First-principles data

Calculations on KCrF4 (Cmcm) with r2SCAN+U yield an average Bader volume per K atom of 19.2 Å3, an average Bader volume per Cr atom of 7.5 Å3 and an average Bader volume per F atom of 14.9 Å3.

With r2SCAN meta-GGA, we obtain for Fe5WV6 (Immm, no. 71) an average Bader volume per V atom of 10.7 Å3, an average Bader volume per W atom of 19.4 Å3 and an average Bader volume per Fe atom of 14.6 Å3.

Calculations on Al9Sr2Ba (R-3m, no. 166) with r2SCAN meta-GGA yield an average Bader volume per Ba atom of 26.0 Å3, an average Bader volume per Sr atom of 19.7 Å3 and an average Bader volume per Al atom of 22.8 Å3.

With r2SCAN+rVV10, we obtain for CdKCl3 (Pnma, no. 62) an average Bader volume per K atom of 20.3 Å3, an average Bader volume per Cd atom of 15.9 Å3 and an average Bader volume per Cl atom of 29.7 Å3.

With r2SCAN meta-GGA, we obtain for Ga8Eu3 (Immm, no. 71) an average Bader volume per Eu atom of 21.1 Å3 and an average Bader volume per Ga atom of 22.2 Å3.

With r2SCAN+rVV10, we obtain for Eu2GeSe4 (P2_1/m, no. 11) an average Bader volume per Eu atom of 21.0 Å3, an average Bader volume per Ge atom of 14.7 Å3 and an average Bader volume per Se atom of 33.0 Å3.

Calculations on Zn3LiF8 (Cm, no. 8) with r2SCAN meta-GGA yield an average Bader volume per Li atom of 3.2 Å3, an average Bader volume per Zn atom of 8.2 Å3 and an average Bader volume per F atom of 14.8 Å3.

Calculations on Pd3NiZr3As4 (Pm, no. 6) with r2SCAN meta-GGA yield an average Bader volume per Zr atom of 14.0 Å3, an average Bader volume per Ni atom of 13.2 Å3, an average Bader volume per Pd atom of 18.2 Å3 and an average Bader volume per As atom of 21.2 Å3.

With r2SCAN+rVV10, we obtain for K5O2Br (Cmcm, no. 63) an average Bader volume per K atom of 23.3 Å3, an average Bader volume per O atom of 24.6 Å3 and an average Bader volume per Br atom of 50.0 Å3.

With r2SCAN meta-GGA, we obtain for CoMn3B4 (Pm, no. 6) an average Bader volume per Mn atom of 8.7 Å3, an average Bader volume per Co atom of 9.2 Å3 and an average Bader volume per B atom of 7.5 Å3.

Calculations on LaPdPtZn2 (Imm2) with r2SCAN meta-GGA yield an average Bader volume per La atom of 21.2 Å3, an average Bader volume per Pd atom of 20.6 Å3, an average Bader volume per Pt atom of 23.5 Å3 and an average Bader volume per Zn atom of 15.4 Å3.

Calculations on Pb3Eu5 (I4/mcm, no. 140) with r2SCAN meta-GGA yield an average Bader volume per Eu atom of 25.1 Å3 and an average Bader volume per Pb atom of 48.0 Å3.

Calculations on IrNiCrV (Pmmm, no. 47) with r2SCAN meta-GGA yield an average Bader volume per V atom of 9.4 Å3, an average Bader volume per Cr atom of 10.2 Å3, an average Bader volume per Ni atom of 12.0 Å3 and an average Bader volume per Ir atom of 18.8 Å3.

Calculations on NaAg2Cd4 (I4/mmm) with r2SCAN meta-GGA yield an average Bader volume per Na atom of 9.8 Å3, an average Bader volume per Ag atom of 21.0 Å3 and an average Bader volume per Cd atom of 24.1 Å3.

With r2SCAN meta-GGA, we obtain for NdZnIn (P63/mmc) an average Bader volume per Nd atom of 22.4 Å3, an average Bader volume per Zn atom of 21.3 Å3 and an average Bader volume per In atom of 29.6 Å3.

Calculations on C12H9N2O5PV (P2_1/m, no. 11) with r2SCAN+rVV10 yield an average Bader volume per N atom of 12.6 Å3, an average Bader volume per H atom of 6.0 Å3, an average Bader volume per V atom of 7.3 Å3, an average Bader volume per C atom of 10.0 Å3, an average Bader volume per P atom of 2.8 Å3 and an average Bader volume per O atom of 16.8 Å3.